First-principles data

Q: What does BEEF-vdW on rescaled rev-vdW-DF2 geometries give for Ge substituting for one Ta atom at a depth of 0.8 Å in Si-terminated TaSi2(10-12) (Ge relaxes off the site) (remark: the same calculation in rev-vdW-DF2 missed its lab check on pure metals; a host atom moved far off its site)?
A: The substitution energy (Ge taken from solid Ge, Ta returned to solid Ta) is 2.03 eV and the segregation energy (from the like site 4.2 Å deep, negative if this site is favored) is -2.46 eV.

Q: What does rev-vdW-DF2 give for C in place of one Ti atom 4.0 Å below the Al-terminated Al3Ti(110) surface (C relaxes off the site) (remark: this method missed its lab check on pure metals)?
A: The substitution energy (C taken from gaseous CH4 minus 2 H2, Ti returned to solid Ti) is 4.12 eV.

Task: estimate the RPBE on r2SCAN geometries result for Cu substituting for Mo in amorphous Mo2C (mean over sites) (remark: not checked against measurements; a learned potential made the glass).
Answer: substitution energy (against bulk Cu and bulk Mo) 0.82 eV

Q: What does rev-vdW-DF2 give for one C atom filling a single Ru vacancy 4.2 Å beneath the Al/Ru-terminated (110) facet of RuAl (C relaxes off the site) (remark: this method missed its lab check on pure metals)?
A: The substitution energy (C taken from gaseous CH4 minus 2 H2, Ru returned to solid Ru) is 3.90 eV.

Task: estimate the rev-vdW-DF2 result for P substituting for one Si atom at a depth of 1.5 Å in Si-terminated IrSi(011) (axes b < a < c) (remark: this method missed its lab check on pure metals).
Answer: substitution energy (P taken from gaseous PH3 minus 3/2 H2, Si returned to solid Si) -0.10 eV and segregation energy (from the like site 4.5 Å deep, negative if this site is favored) -0.11 eV

Q: What does r2SCAN+rVV10 on rescaled rev-vdW-DF2 geometries give for Ir in place of one Mo atom 2.1 Å below the Mo(110) surface (remark: the same calculation in rev-vdW-DF2 missed its lab check on pure metals)?
A: The substitution energy (Ir taken from solid Ir, Mo returned to solid Mo) is 0.37 eV and the segregation energy (from the like site 4.4 Å deep, negative if this site is favored) is 0.06 eV.

Q: What does r2SCAN+rVV10 on rescaled rev-vdW-DF2 geometries give for Mo-doped Cu(100) (one substitutional dopant, site 3.6 Å below the surface) (remark: the same calculation in rev-vdW-DF2 missed its lab check on pure metals)?
A: The substitution energy (Mo taken from solid Mo, Cu returned to solid Cu) is 1.98 eV and the segregation energy (from the like site 5.4 Å deep, negative if this site is favored) is 0.12 eV.

Task: estimate the rev-vdW-DF2 result for C-doped Ti(0001) (one substitutional dopant, site 2.2 Å below the surface) (remark: this method missed its lab check on pure metals; magnetic, but relaxed without spin; a whole plane shifted sideways, so it may depend on the slab's size; metastable, as a structure with a displaced host atom lies over 1 eV lower).
Answer: substitution energy (C taken from gaseous CH4 minus 2 H2, Ti returned to solid Ti) 1.58 eV

Q: What does RPBE on rescaled rev-vdW-DF2 geometries give for one carbon atom substituting for nickel in the uppermost plane of the nickel-terminated (100) face of delta-Ni2Si (axes b < a < c, C relaxes off the site) (remark: the same calculation in rev-vdW-DF2 missed its lab check on pure metals; the clean slab may be magnetic)?
A: The substitution energy (C taken from gaseous CH4 minus 2 H2, Ni returned to ferromagnetic solid Ni) is 3.47 eV.

Q: What does PBEsol on r2SCAN geometries give for Al substituting for W in amorphous W2N (mean over sites) (remark: not checked against measurements; a learned potential made the glass)?
A: The substitution energy (against bulk Al and bulk W) is -0.52 eV.

Q: What does BEEF-vdW on rescaled rev-vdW-DF2 geometries give for Ta_Mo defect 1.2 Å beneath the Si-terminated hexagonal MoSi2(10-11) surface (remark: the same calculation in rev-vdW-DF2 missed its lab check on pure metals)?
A: The substitution energy (Ta taken from solid Ta, Mo returned to solid Mo) is 0.20 eV and the segregation energy (from the like site 4.6 Å deep, negative if this site is favored) is 0.08 eV.

Task: estimate the r2SCAN meta-GGA result for Zn substituting for Ta in amorphous Ta36Si14N50 (mean over sites) (remark: not checked against measurements; a learned potential made the glass; only 1 site gave a value).
Answer: substitution energy (against bulk Zn and bulk Ta) 1.48 eV

Q: What does r2SCAN+rVV10 on rescaled rev-vdW-DF2 geometries give for H in place of one Si atom 0.6 Å below the Co/Si-terminated CoSi(100) surface (H sits at the side of the vacancy, whose formation is included) (remark: the same calculation in rev-vdW-DF2 missed its lab check on pure metals; the slab may have a lower magnetic state; the clean slab may be magnetic)?
A: The substitution energy (H taken from gaseous ½ H2, Si returned to solid Si) is 1.99 eV.

Q: What does r2SCAN+rVV10 on rescaled rev-vdW-DF2 geometries give for Ni/Si-terminated NiSi(111) with one Si atom in the outermost plane replaced by Cl (axes b < a < c) (remark: the same calculation in rev-vdW-DF2 missed its lab check on pure metals; metastable, as the impurity lies lower away from the site)?
A: The substitution energy (Cl taken from gaseous HCl minus ½ H2, Si returned to solid Si) is 0.28 eV and the segregation energy (from the like site 4.9 Å deep, negative if this site is favored) is -2.91 eV.

Task: estimate the RPBE on rescaled rev-vdW-DF2 geometries result for Zn in place of one Rh atom in the top plane of the stepped Rh(211) surface (remark: the same calculation in rev-vdW-DF2 missed its lab check on pure metals).
Answer: substitution energy (Zn taken from solid Zn, Rh returned to solid Rh) -1.27 eV and segregation energy (from the like site 4.5 Å deep, negative if this site is favored) -0.92 eV

Q: What does PBEsol on r2SCAN geometries give for Cu substituting for Ru in amorphous Ru50Ta50 (mean over sites) (remark: not checked against measurements; a learned potential made the glass; only 2 sites gave a value)?
A: The substitution energy (against bulk Cu and bulk Ru) is 0.32 eV.